Simulation summary

[binary-encounter-Bethe (BEB) theory on G0W0 levels//ωB97X-D3(BJ)] gaseous IrCp(CO)(thf), name: carbonyl(cyclopentadienyl)(tetrahydrofuran)iridium (remark: not checked against measurements): total ionisation cross section σ_ion for 50 eV electrons = 35.5 Å², total ionisation cross section σ_ion for 70 eV electrons = 37.2 Å², total ionisation cross section σ_ion for 100 eV electrons = 36.2 Å², total ionisation cross section σ_ion for 200 eV electrons = 28.8 Å², total ionisation cross section σ_ion for 500 eV electrons = 17.0 Å², total ionisation cross section σ_ion for 1000 eV electrons = 10.3 Å²
[r²SCAN ΔSCF on r²SCAN+rVV10 geometries] OH-terminated amorphous InGaZnO4 (6.9 OH nm⁻²), O atom (in C7H12NOZr; bonded to H and Zr) of the adsorbed product of the step O-Zr(C5H5)(NMe2)2* + H2O → O-Zr(C5H5)(NMe2)(OH)* + HNMe2 (earlier: ZrCp(NMe2)3 binds at O-H and loses NMe2 as HNMe2), coverage 0.86 × 10¹⁴ cm⁻² (remark: not checked against measurements; one small patch, and a learned potential made the glass; the surface is metastable, as it has a lower form; the product may have lower forms): O 1s XPS peak shift in binding energy, referenced to O with 2 bonded H neighbours in H2O vapour = -4.20 eV, ΔBE_initial(O 1s) vs. O bonded to 2 H in H2O(g) = -1.00 eV, final-state term of ΔBE(O 1s) vs. gas-phase H2O (reference O bonded to 2 H) = -3.20 eV
[ωB97M-V/SMD//B3LYP-D4] the aqueous cleavage of the Si-Sn bond of SiF3-SnH3 (a cluster model of SiGeSn) by water, 3 further explicit waters, in pure water, associative path (remark: this method missed its lab check): ΔE_elec of the product complex vs. separated reactants = -96.5 kJ/mol
[r²SCAN+rVV10] β-Si3N4(0001) with 6.0 NH2 and 6.0 NH per nm², reaction N-H* + V(NMe2)4 → N-V(NMe2)3* + HNMe2 (first ligand exchange), 1.50 nm² cell: transition-state interatomic distance of the H–N bond made in the reaction = 1.20 angstrom, transition-state interatomic distance of the V–N bond made in the reaction = 2.52 angstrom, transition-state interatomic distance of the N–H bond broken in the reaction = 1.41 angstrom, transition-state interatomic distance of the V–N bond broken in the reaction = 2.09 angstrom, lower bound on the imaginary frequency of the transition state = 808 cm-1
[PBEsol on HSE06 geometries] corundum (aluminium oxide), zirconium dopant on an aluminum site paired with a zirconium dopant on an aluminum site (Zr_Al–Zr_Al), charge +1, spin 1/2, about D3 symmetry, nucleus: Zr with 6 O at 2.02 to 2.16 Å, part of the defect and with the most spin, mean of 2 alike (remark: hardly checked against measurements for such a metal; the orbital term is left out, and may be large; the isotropic part lacks core polarization): axial hyperfine parameter b of ⁹¹Zr (defined by A∥ = a + 2b) = -10.7 MHz
[rev-vdW-DF2//r²SCAN+rVV10] surface formed by adsorbing HF on bare rutile SnO2(110) at an areal density of 4.7 nm⁻², removal of one surface atom as SnF4(g), surface area of 1.29 nm² per cell (remark: not checked against measurements; an upper bound; sensitive to the slab's thickness): removal energy at the easiest site found, with any ligands taken from the surface = 6.94 eV
[r²SCAN] OsAl (space group No. 221), Zn solute, rich limits from the elemental reference phases or the onset of spontaneous vacancy formation, neglecting secondary compound phases (remark: this method missed its lab check; this route is in doubt): Q (V_Os mechanism, equilibrium, Os-rich, from the most stable site) = 4.26 eV, activation energy for Al-vacancy-mediated diffusion at equilibrium under Os-rich conditions, referenced to the most stable site = 6.66 eV, activation energy for Os-vacancy-mediated diffusion at equilibrium under Al-rich conditions, referenced to the most stable site = 3.37 eV, Q (V_Al mechanism, equilibrium, Al-rich, from the most stable site) = 9.32 eV
[HSE06 on r²SCAN+rVV10 geometries] HfS2 (P-3m1) with 2.08% of the S sites occupied by Br (6.2×10²⁰ cm⁻³), bulk layered compound, periodic impurities in the neutral charge state, lattice vectors from r2SCAN+rVV10 before doping, SOC off (remark: not checked against measurements): doped-to-undoped band velocity ratio at the Fermi surface, corrected for supercell band folding = 0.99, spectral weight of the unfolded band at the Fermi surface = 84 %, Br-projected weight of the band at EF = 0.2 %, host band weight on the substitution site before doping (at the Fermi surface) = 0.4 %
[PBE0-D3(BJ)//ωB97X-D3(BJ)] gas-phase proton-transfer reaction SnCl2 + CH3CH2OH → Sn(CH3CH2O)Cl + HCl: reaction enthalpy ΔHr (298 K) = 52.9 kJ/mol
[HSE06 on r²SCAN geometries] amorphous In-Ga-O with In:Ga = 2:1, O atom (bonded to 4 In; 3.26 Å from the defect) at an O vacancy holding two H (charge 0; as two H on metals; the missing O was bonded to 4 In; nearest metals In at 2.2 Å, In at 2.2 Å, In at 2.3 Å, In at 2.4 Å and Ga at 3.7 Å) (remark: such values missed their lab check; a learned potential made the glass): oxygen-17 quadrupolar coupling C_Q = 2.29 MHz
[transition-state theory on RPBE with r²SCAN+rVV10's prefactor] single Na adatom on clean NiSi(010) (Pnma setting with b as the shortest axis) (remark: the same calculation in r2SCAN+rVV10 missed its lab check on barriers; the thin slab distorts; the surface is metastable, as it has a lower form): adatom hop rate per path along the easy diffusion direction at 25 °C = 2.9e+09 s⁻¹, adatom hop rate per path along the easy diffusion direction at 100 °C = 1.1e+10 s⁻¹, adatom hop rate per path along the easy diffusion direction at 250 °C = 5.1e+10 s⁻¹
[optB88-vdW on rev-vdW-DF2 geometries] bare GaN(10-10), ordered monolayer of the thiol C7H8S (R-SH → RS* + H*, R = benzyl, H* on a surface anion), 3.04 molecules per nm², 1 per cell (remark: not checked against measurements): energy of reaction per attached molecule starting from the unfunctionalised substrate and the gas (negative if downhill) = -3.27 eV
[r²SCAN] HfO2 (space group P21/c), cleavage through a sheet of interstitial H in the (-111) plane, baddeleyite structure, axes a < b < c, β = 100°, 4.57 H per nm² or 2 per primitive cell of the plane, neutral cell, cut between atomic planes 0.67 Å apart, with O outermost on both sides (remark: on a k-mesh that may miss the band edges): calculated band gap of the widely separated, unrelaxed cleaved halves = 2.92 eV
[LAK on r²SCAN geometries] amorphous In-Ga-O with In:Ga = 1:2, O atom (bonded to 1 In and 2 Ga at 1.86 to 2.10 Å), quenched, defect-free, sample ID 7 (remark: such values missed their lab check; a learned potential made the glass): oxygen-17 quadrupolar coupling C_Q = 4.35 MHz
[harmonic transition-state theory on RPBE//rev-vdW-DF2] the reaction Al(C2H5)2(EtCp)* → Al(C2H5)(EtCp)* + C2H5* on Al/Ru-terminated RuAl(110): log10 of the reaction probability per incident gas molecule at 300 °C = -3.0
[transition-state theory with Eckart tunneling on ωB97M-V//ωB97X-D3(BJ)] gas-phase ligand exchange between RuOF4 and SiH2I2 to form RuOF3I and SiH2FI (remark: not checked against measurements): log10 of the high-pressure-limit rate constant (cm³ molecule⁻¹ s⁻¹) at 100 °C = -18.8, log10 of the high-pressure-limit rate constant (cm³ molecule⁻¹ s⁻¹) at 200 °C = -18.0, log10 of the high-pressure-limit rate constant (cm³ molecule⁻¹ s⁻¹) at 300 °C = -17.4, log10 of the high-pressure-limit rate constant (cm³ molecule⁻¹ s⁻¹) at 400 °C = -17.0
[r²SCAN+rVV10] α-cristobalite SiO2(101) surface with 4.9 single silanols/nm², etch step (*NH)2(*O)SiF + HF(g) + H2O(g) → (*NH)2SiF2 + *OH + H2O(g) (HF breaking the Si-O back bond, with H2O as the proton's relay; NH in place of two of the site's O neighbours), simulation cell of 1.63 nm²: change in outward dipole moment per cell after the reaction step and removal of any gaseous product, relative to the surface before the step = 0.00 e Å
[harmonic transition-state theory on r²SCAN+rVV10//rev-vdW-DF2] the reaction SiI3CH3* → CH3* + SiI3* on Si-terminated Mo5Si3(110) (remark: the same calculation in rev-vdW-DF2 missed its lab check on barriers; only an estimate, as no saddle converged): 200 °C forward rate constant, log10(k/s⁻¹) = 5.3, 300 °C forward rate constant, log10(k/s⁻¹) = 6.5, 400 °C forward rate constant, log10(k/s⁻¹) = 7.4, log10 of the reverse reaction rate per site in s⁻¹ at unit coverages and 300 °C = -0.9, log10 of the reaction probability per incident gas molecule at 300 °C = -3.7
[HSE] monoclinic As2Se3 (space group P21/c), Pd on As's site, on the 4e site with 3 Se neighbours at a mean 2.42 Å: shortest Pd–Se bond length, q = +1 = 2.43 angstrom, palladium displacement from the lattice site in the +1 charge state = 0.55 angstrom, shortest Pd–Se bond length, q = 0 = 2.44 angstrom, palladium displacement from the lattice site in the 0 charge state = 0.47 angstrom, shortest Pd–Se bond length, q = -1 = 2.43 angstrom, palladium displacement from the lattice site in the -1 charge state = 0.40 angstrom
[r²SCAN on HSE06 geometries] 4H-carborundum, aluminum dopant on a silicon site paired with a magnesium dopant on a silicon site (Al_Si–Mg_Si), 4H polytype, charge 0, spin 3/2, on the hexagonal site of Si and the quasi-cubic site of Si, about Cs symmetry, nucleus: C with 3 Si at 1.85 Å and 1 Al at 1.99 Å, 3.03 Å from the atom with the most spin: Voronoi spin population of the atom = 0.078 electrons
[r²SCAN-D4/SMD//B3LYP-D4] aqueous-phase reaction between HF and SiF3(Ge(GeH3)3) producing SiF4 and GeH(GeH3)3, purely implicit solvation in pure water, undissociated molecules at 1 M (remark: checked against only a few measurements; the continuum hydrates HF too weakly): ΔG_rxn at 25 °C = -105.2 kJ/mol
[optB88-vdW//rev-vdW-DF2] NbBr5* on Si-terminated NbSi2(10-12) precovered with 13.7 Si*/nm², in-plane cell area 1.53 nm² (remark: the same calculation in rev-vdW-DF2 missed its lab check on clean surfaces; the surface itself rearranges; an adsorbed state may be short-lived; it may split as it lands; the layer has a lower arrangement that the search missed): adsorption energy relative to that on the clean surface (positive = destabilized) = 0.79 eV
[HSE06-D3(BJ)//r²SCAN+rVV10] β-PbF2(111), reaction Pb* + 2 F* + 2 H(Me2amd)(g) → Pb vacancy + Pb(Me2amd)2(g) + 2 HF(g) (Me2amd = N,N'-dimethylacetamidinate) at a top Pb atom (originally bonded to 7 F), 1.35 nm² cell (remark: r2SCAN+rVV10 missed its lab check on which materials etch; may include a rearrangement of the surface; the vacancy's form may be peculiar to r2SCAN+rVV10): energy of the overall reaction per atom removed = 3.58 eV
[DD-r²SCAN] beta-gallia, lithium dopant on a gallium site paired with a zirconium dopant on a gallium site (Li_Ga–Zr_Ga), minimum-energy configuration at every charge state (remark: the supercell may bias an open shell's anisotropy; not checked against measurements): minimum principal component of the elastic dipole tensor for q = 0 (positive = expansive) = 6.4 eV, middle principal value of the elastic dipole tensor Pij at q = 0 (positive = expands the crystal) = 11.9 eV, elastic dipole tensor, max. principal value (q = 0, > 0 for expansion) = 12.3 eV